{"compound": "RbCaLuF6", "space_group": "P-6", "method": "PET-MAD-S 1.6 (machine-learned potential)", "remark": "without LO-TO splitting", "highest optical phonon frequency at Γ [cm⁻¹]": 423}
{"compound": "GeBiSbSe4", "system": "sheet", "method": "HSE", "remark": "doubtful", "electron affinity χ [eV]": 5.65}
{"compound": "Ag2Zn2AlGaSe6", "space_group": "P1, #1", "method": "HSE", "volume [Å3/atom]": 24.4}
{"compound": "Ba2CaNb3O9", "space_group": "P-3m1, #164", "method": "mBEEF", "density of electronic states g(E) within roughly 0.4 eV on either side of the Fermi level [states/eV per atom]": 0.251}
{"compound": "Co2Pt2PdMn2Ni", "space_group": "C2/m, #12", "method": "r2SCAN+rVV10", "magnetic moment per atom [μ_B/atom]": 1.69}
{"compound": "SrSn3Ti4O12", "space_group": "Amm2, #38", "method": "GGA-PBEsol", "computed E_g [eV]": 1.19}
{"compound": "Y4IrTe3", "space_group": "Cmmm", "method": "r2SCAN+rVV10", "computed E_g [eV]": 0.00}
{"compound": "Cr3Te2Se2", "space_group": "C2/m, #12", "system": "no spin", "method": "r²SCAN", "volume [Å3/atom]": 18.5}
{"compound": "CdHgZn2S4", "space_group": "Aem2, #39", "method": "r²SCAN", "CBM effective mass [m₀]": 0.15}
{"compound": "LaCoGeN", "space_group": "P4/nmm", "method": "MACE-MPA-0 (machine-learned potential)", "K_0 [GPa]": 116}
{"compound": "rock-salt PbTe", "space_group": "Fm-3m, #225", "system": "+1.2% shear strain between [110] and [001]", "method": "WC", "computed smallest direct gap [eV]": 0.705, "observed": "unstrained PbTe (rocksalt, Fm-3m): smallest direct gap = 0.32 eV (300 K)"}
{"compound": "RuCo2NiGe2", "space_group": "P3m1, #156", "method": "GGA-PBEsol", "elastic stiffness constant C44 [GPa]": 51.63, "Hill-averaged Poisson ratio": 0.425, "v_L (polycrystal) [km/s]": 5.233, "isotropic aggregate V_S [km/s]": 1.886, "θ_D from the mean sound velocity [K]": 279.8}
{"compound": "Sr2YO3F", "space_group": "P4/nmm, #129", "method": "GGA-PBEsol", "orientationally averaged effective hole mass (harmonic average) [m₀]": 1.067}
{"compound": "C26H16Te2", "space_group": "P2/c", "method": "r2SCAN+D3(BJ)", "orientationally averaged effective hole mass (harmonic average) [m₀]": 2.226}
{"compound": "B20 CrGe", "system": "-0.75% uniaxial strain along [111]", "method": "HSE", "remark": "doubtful: the cell isn't fully relaxed", "volume [Å3/atom]": 13.9}
{"compound": "D022 NbAl3", "system": "-1% biaxial strain in the (110) plane", "method": "DFT-LDA", "density of electronic states g(E) within roughly 0.2 eV on either side of the Fermi level [states/eV per atom]": 0.156, "⟨v_F⟩ [10⁵ m/s]": 2.951, "strain energy [meV atom⁻¹]": 3.595, "mean biaxial stress (tension positive) [GPa]": -3.702}
{"compound": "MnGe2F6", "space_group": "P-1", "method": "rev-vdW-DF2", "computed E_g [eV]": 2.54}
{"compound": "Hf2TiS5Se", "space_group": "P3m1, #156", "method": "HSE06+D3(BJ)", "remark": "doubtful", "computed E_g [eV]": 0.72}
{"compound": "SrCuTeO6", "space_group": "P-31m", "method": "GGA-PBEsol", "magnetic moment per atom [μ_B/atom]": 0.06}
{"compound": "Sr4Te3S", "space_group": "Pm-3m, #221", "system": "+2% uniaxial strain along [001]", "method": "PBE0", "computed E_g [eV]": 3.49}
{"compound": "Cs4Ag2PAs", "space_group": "Amm2, #38", "method": "GGA-PBEsol", "remark": "doubtful", "CBM effective mass [m₀]": 0.36}
{"compound": "Ga2Al4N3As3", "space_group": "P3m1, #156", "method": "GGA-PBEsol", "formation energy from the elements [eV/atom]": -0.36}
{"compound": "Li2MnCl4", "space_group": "I-4, #82", "method": "evGW0@r2SCAN", "computed E_g [eV]": 7.18}
{"compound": "Sr2Zn4Ga3Sn", "space_group": "P-4m2, #115", "system": "at 6 GPa", "method": "r²SCAN", "lattice parameter a [Å]": 4.238, "c [Å]": 10.78, "density [g/cm^3]": 6.560, "mean distance to the closest neighbouring atom [Å]": 2.652, "shortest bond length from Zn to its first coordination sphere [Å]": 2.429, "maximum first-shell Zn–neighbour separation r_max [Å]": 2.656}